Computed values

At the PET-OMat-S (machine-learned potential) level, the (100) facet of Co2ZrSi2 in I4/mmm (3.7 Å film) shows a surface energy per unit area of 2.27 J m⁻².

At the PBE+U level, the (100) surface of Mg3Zn2O5 in C2/m (12.9 Å film) (remark: doubtful: it includes the strain energy of another functional's geometry) shows a surface energy per unit area of 2.55 J m⁻².

According to MEAM (force field), the (001) facet of osbornite (TiN) (6.3 Å film) has a surface energy per unit area of 1.31 J m⁻².

According to DFT-PBE, the (010) facet of PtNiSi2 in Pmn21 (10.8 Å film) has a surface energy per unit area of 1.72 J m⁻².

According to DFT-PBE, the (010) facet of Y2ScNbO7 in Cm (9.6 Å film) has a surface energy per unit area of 1.16 J m⁻².

At the DFT-PBEsol level, the (100) facet of ordered Ga0.5Al0.5 in Aem2 (13.7 Å film) (remark: doubtful: it includes the strain energy of another functional's geometry) shows a surface energy per unit area of 0.79 J m⁻².

At the PBE+D3 level, the (10-10) facet of MgGeN2 in R-3m (5.1 Å film) (remark: doubtful: it includes the strain energy of another functional's geometry) shows a surface energy per unit area of 2.10 J m⁻².

At the optB88-vdW level, the (010) facet of MgZn2S3 in Cm (11.5 Å film) shows a surface energy per unit area of 0.74 J m⁻².

At the DFT-PBEsol level, the (100) facet of Ta2TiC3 in C2/m (19.8 Å film) shows a surface energy per unit area of 1.94 J m⁻².

At the DFT (LDA) level, the (110) facet of α-CsCl in Pm-3m (8.4 Å film) shows a surface energy per unit area of 0.24 J m⁻².

According to SevenNet-l3i5 (machine-learned potential), the (110) facet of FeCo2Ni in P4/mmm (6.9 Å film) has a surface energy per unit area of 2.52 J m⁻².

As measured, Y2O3 (cubic, Ia-3) has a mean surface energy of 1.66 J/m² (surface enthalpy). According to DFT-PBEsol, the (001) facet of Y2O3 in P-421c (11.7 Å film) has a surface energy per unit area of 1.32 J m⁻².

According to DFT-PBE, the (010) facet of ordered W0.5Mo0.5Si2 in Pmmn (3.9 Å film) has a surface energy per unit area of 2.34 J m⁻².

According to PET-OMat-S (machine-learned potential), the (010) surface of Ta2WMo2 in Cm (4.5 Å film) has a surface energy per unit area of 2.67 J m⁻².

According to DFT-PBE, the (11-20) facet of LuScSbBi in R3m (8.6 Å film) has a surface energy per unit area of 0.93 J m⁻².

At the DFT-PBE level, the (001) facet of AuGa in Pnma (12.9 Å film) shows a surface energy per unit area of 0.79 J m⁻².

According to DFT-PBE, the (100) facet of Ga3PAs2 in Imm2 (6.0 Å film) has a surface energy per unit area of 0.66 J m⁻².

At the DFT-r2SCAN level, the (111) surface of Pt3Cd in Pm-3m (6.9 Å film) shows a surface energy per unit area of 1.38 J m⁻².

Measurements on ZrO2 (monoclinic, P21/c) find a mean surface energy of 2.9 J/m² (surface enthalpy, hydrated surface, averaged over facets, calorimetry on nanoparticles). According to PW91, the (001) surface of anatase-type ZrO2 in I41/amd (16.2 Å film) (remark: doubtful: it includes the strain energy of another functional's geometry) has a surface energy per unit area of 1.09 J m⁻².

According to DFT-r2SCAN, the (100) facet of rutile HfO2 (12.0 Å film) (remark: doubtful: it includes the strain energy of another functional's geometry) has a surface energy per unit area of 1.54 J m⁻².

At the DFT-PBE level, the (010) facet of ordered Sn0.5Si0.5O2 in Cmmm (9.8 Å film) shows a surface energy per unit area of 1.15 J m⁻².

At the DFT-PBEsol level, the (001) facet of B20 RhSn (7.6 Å film) (remark: doubtful: it includes the strain energy of another functional's geometry) shows a surface energy per unit area of 1.20 J m⁻².

According to r2SCAN+rVV10, the (0001) facet of corundum-type In2O3 (9.8 Å film) (remark: doubtful: it includes the strain energy of another functional's geometry) has a surface energy per unit area of 1.55 J m⁻².

According to AM05, the (11-20) surface of Ga3Al2Sb5 in R3m (8.8 Å film) (remark: doubtful: it includes the strain energy of another functional's geometry) has a surface energy per unit area of 0.54 J m⁻².

According to DFT-PBE, the (11-20) surface of InBP2 in R3m (3.7 Å film) has a surface energy per unit area of 0.10 J m⁻².

According to DFT-r2SCAN, the (11-20) facet of Si3C in R3m (6.6 Å film) has a surface energy per unit area of 1.09 J m⁻².

At the DFT-r2SCAN level, the (110) facet of AgPAsI in Pmm2 (11.0 Å film) (remark: doubtful: it includes the strain energy of another functional's geometry) shows a surface energy per unit area of -0.33 J m⁻².

According to DFT-PBE, the (001) facet of MoGe in P213 (10.0 Å film) has a surface energy per unit area of 1.69 J m⁻².

According to DFT-PBE, the (110) facet of TiTaRuCo in P4mm (6.5 Å film) has a surface energy per unit area of 2.14 J m⁻².

When TiO2 (brookite, Pbca) is measured, the mean surface energy is 1 J/m² (calorimetry). According to DFT-r2SCAN, the (010) facet of brookite TiO2 in Pbca (9.2 Å film) (remark: doubtful: it includes the strain energy of another functional's geometry) has a surface energy per unit area of 1.19 J m⁻².

At the DFT (LDA) level, the (001) facet of B1 GeC (19.5 Å film) (remark: doubtful: it includes the strain energy of another functional's geometry) shows a surface energy per unit area of 0.98 J m⁻².

According to PET-MAD-S 1.6 (machine-learned potential), the (100) facet of WGeSi in I4mm (4.9 Å film) has a surface energy per unit area of 2.24 J m⁻².